When BaZnF<sub>6</sub> (space group R-3m, No. 166) is calculated with r2SCAN, the mean Bader basin volume (Ba) is 22.5 Å³, the mean Bader basin volume (Zn) is 6.7 Å³ and the mean Bader basin volume (F) is 13.8 Å³.

When tin ditelluride (SnTe<sub>2</sub>) (space group Pbca, No. 61) is calculated with r²SCAN+rVV10, the bulk modulus is 32 GPa.

We ran r²SCAN shifted to the HSE06 gap on Cu<sub>2</sub>CoGeSe<sub>4</sub> (space group Pmn2<sub>1</sub>, No. 31) and found that its refractive index at 589 nm (along a) is 3.29, its refractive index at 589 nm (along b) is 3.56 and its refractive index at 589 nm (along c) is 3.46.

When SrCuGa (space group P213) is calculated with r2SCAN, the electrons per atom (filled shells, Cu 3d) is 9.7, the band centre from the Fermi level (filled shells, Cu 3d) is -3.33 eV, the electrons per atom (filled shells, Ga 4s) is 1.5, the band centre from the Fermi level (filled shells, Ga 4s) is -6.23 eV, the electrons per atom (filled shells, Ga 4p) is 3.0 and the band centre from the Fermi level (filled shells, Ga 4p) is -1.99 eV.

When Cs<sub>4</sub>Rb<sub>3</sub>AgF<sub>8</sub> (space group C2/m, No. 12) is calculated with r2SCAN, the distance to the next valence band is 0.44 eV.

We ran r²SCAN shifted to the HSE06 gap + spin-orbit coupling on Cs<sub>2</sub>AgIrF<sub>6</sub> (space group Fm-3m, No. 225) and found that its onset of direct absorption at 10 per μm is 5.47 eV, its direct absorption at 589 nm is 0.00 per μm and its efficiency of an ideal solar cell 0.5 μm thick by direct absorption is 0.1 %.

We ran HSE06 on ZrRuIrAl (space group F-43m, No. 216) and found that its computed band gap is 0.7 eV.

We ran r2SCAN on Ca<sub>5</sub>Ag<sub>4</sub> (space group C2/m, No. 12) and found that its width of hyperbolic range is 0.00 eV and its mean interband ε2 from 800 to 2500 nm is 29.

We ran r2SCAN on SrWN<sub>3</sub> (space group P1, No. 1) and found that its electron density of states mass is 4.5 m_e, its effective density of conduction states at 300 K is 2.4e+20 per cm³, its distance to the next conduction band is 1.27 eV, its hole mass is 1.8 m_e, its hole density of states mass is 5.1 m_e and its effective density of valence states at 300 K is 2.9e+20 per cm³.

When YF3 (space group P-3c1) is calculated with r2SCAN, the mean Bader charge (Y) is 2.44 e and the mean Bader charge (F) is -0.81 e.

We ran r2SCAN on La<sub>2</sub>Rh<sub>4</sub>AuSb<sub>3</sub> (space group P-4m2, No. 115) and found that its absorption of a small sphere in water (400 to 700 nm) is 18 μm²/μm³ and its absorption of a small sphere in water (700 to 1350 nm) is 6.2 μm²/μm³.

We ran r2SCAN on ScPdSn<sub>2</sub> (space group I4/mmm, No. 139) and found that its resistivity times mean free path along worst axis is 17.1 ×10⁻¹⁶ Ω m².

When YZnAsO (space group R-3m, No. 166) is calculated with r2SCAN, the mean Bader basin volume (Y) is 13.9 Å³, the mean Bader basin volume (Zn) is 13.7 Å³, the mean Bader basin volume (As) is 26.6 Å³ and the mean Bader basin volume (O) is 15.4 Å³.

We ran r²SCAN+rVV10 on Tl<sub>3</sub>BiPu<sub>3</sub>Se<sub>8</sub> (space group R-3m, No. 166) and found that its largest spin moment within a sphere is 4.62 μB.

We ran r²SCAN shifted to the HSE06 gap on KCu<sub>2</sub>NbS<sub>4</sub> (space group Ama2, No. 40) and found that its onset of direct absorption at 1 per μm is 2.91 eV, its computed onset above band gap is 0.19 eV, its onset of direct absorption at 10 per μm is 3.20 eV, its direct absorption at 589 nm is 0.00 per μm and its efficiency of an ideal solar cell 0.5 μm thick by direct absorption is 5.4 %.

When LaZrNi8B2 (space group P6/mmm) is calculated with r2SCAN, the unscreened plasma energy of free electrons is 3.34 eV, the least unscreened plasma energy over polarisations is 2.64 eV, the lowest plasmon is 9.23 eV, the plasmonic quality −ε1/ε2 at 633 nm is 0.23, the sunlight absorbed by an opaque piece is 36 % and the daylight through a 10 nm film is 19 %.

We ran r²SCAN+rVV10 shifted to the HSE06 gap on zirconium trisulfide (ZrS<sub>3</sub>) (space group P2<sub>1</sub>/m, No. 11) and found that its refractive index at long wavelengths is 2.72, its electronic permittivity is 7.41, its refractive index at 589 nm is 2.99, its birefringence at long wavelengths is 0.223, its birefringence at 589 nm is 0.376 and its onset of direct absorption at 1 per μm is 2.35 eV.

We ran r2SCAN on Mg<sub>2</sub>CoRh<sub>5</sub>B<sub>2</sub> (space group P4/mbm, No. 127) and found that its site moments (Co) is 2.32 μB.

We ran r²SCAN+rVV10 shifted to the HSE06 gap on Rb<sub>2</sub>Cu<sub>2</sub>PaSe<sub>4</sub> (space group C2/m, No. 12) and found that its computed onset above band gap is 0.32 eV, its onset of direct absorption at 10 per μm is 3.48 eV, its direct absorption at 589 nm is 0.39 per μm and its efficiency of an ideal solar cell 0.5 μm thick by direct absorption is 16.1 %.

When Fe<sub>2</sub>CoPtN (space group P4/mmm, No. 123) is calculated with r2SCAN, the volume is 11 Å³/atom.

When tin sesquiselenide (Sn<sub>2</sub>Se<sub>3</sub>) (space group R-3c, No. 167) is calculated with r²SCAN+rVV10, the computed band gap with spin-orbit coupling is 0.00 eV.

When Sc2Pd3Sn (space group P-3m1) is calculated with r2SCAN, the colour CIELAB (L*) is 69, the colour CIELAB (a*) is 5, the colour CIELAB (b*) is 9 and the colour CIELAB (C*) is 10.

We ran r2SCAN on CeCo9Si4 (space group I4/mcm) and found that its mean Bader charge (Ce) is 1.62 e, its mean Bader charge (Co) is -0.23 e and its mean Bader charge (Si) is 0.11 e.

We ran r2SCAN on NdNiGa<sub>4</sub> (space group Cmcm, No. 63) and found that its permittivity at 633 nm (ε1) is -3.7 and its permittivity at 633 nm (ε2) is 27.

We ran HSE06 on Rb<sub>4</sub>AgCl<sub>6</sub> (space group P4/mnc, No. 128) and found that its computed band gap is 1.3 eV.

When Zr<sub>2</sub>CoNiIr<sub>2</sub>Al<sub>2</sub> (space group P-4m2, No. 115) is calculated with r2SCAN, the shear modulus is 65.8 GPa, the Young's modulus is 177 GPa, the Poisson ratio is 0.34, the density is 10.1 g/cm³, the hydrostatic bulk modulus is 190 GPa and the universal anisotropy index is 0.61.

When NaP<sub>2</sub> (space group C2/m, No. 12) is calculated with r²SCAN shifted to the HSE06 gap, the computed onset above band gap is 0.81 eV, the onset of direct absorption at 10 per μm is 2.79 eV, the direct absorption at 589 nm is 0.69 per μm and the efficiency of an ideal solar cell 0.5 μm thick by direct absorption is 11.3 %.

We ran r²SCAN+rVV10 on C<sub>17</sub>H<sub>7</sub>BrMnNO<sub>4</sub> (space group P-1, No. 2) and found that its mean Bader charge (N) is -1.32 e, its mean Bader charge (H) is 0.07 e, its mean Bader charge (Mn) is 1.15 e, its mean Bader charge (C) is 0.27 e, its mean Bader charge (O) is -1.21 e and its mean Bader charge (Br) is -0.08 e.

When RbScIn<sub>2</sub>Cl<sub>6</sub> (space group R-3, No. 148) is calculated with r²SCAN + spin-orbit coupling, the valence spin splitting is 0.00 meV, the valence spin splitting coefficient α is 0.00 eV Å, the conduction spin splitting is 0.00 meV and the conduction spin splitting coefficient α is 0.00 eV Å.

We ran r2SCAN on Co<sub>3</sub>Pd<sub>4</sub> (space group C2/m, No. 12) and found that its resistivity times mean free path along worst axis is 11.9 ×10⁻¹⁶ Ω m² and its spin polarisation of current is 49 %.

We ran r²SCAN+rVV10 on Y<sub>8</sub>GeP<sub>3</sub>Te<sub>3</sub> (space group R-3m, No. 166) and found that its interband ε2 (0.5 eV) is 30, its interband ε2 (0.75 eV) is 13, its interband ε2 (1 eV) is 5.9, its interband ε2 (1.25 eV) is 4.0, its interband ε2 (1.5 eV) is 5.5 and its interband ε2 (2 eV) is 6.6.

We ran r2SCAN on Mg<sub>2</sub>Pt<sub>9</sub>Ge (space group P4/mmm, No. 123) and found that its field gradient Vzz (Mg) is 0.03 ×10²¹ V/m², its field gradient Vzz (Ge) is 0.73 ×10²¹ V/m², its field gradient's asymmetry (Ge) is 0.00, its quadrupole coupling size (Ge) is 3.46 MHz and its highest NQR line (Ge) is 0.577 MHz.